Calculated properties

Crystal, Space group, Method, Computed E_gap [eV]
Bi2O2S, I4/mmm, r²SCAN+D4, 1.17